Simulation summary

Within HSE06 hybrid DFT, MoBr₃Cl (C2/m) is found to have a theoretical band gap Eg of 0.17 eV.
Within HSE06 hybrid DFT, Ba₂ScIrO₆ (Fm3̄m) is found to have a theoretical band gap Eg of 0.65 eV.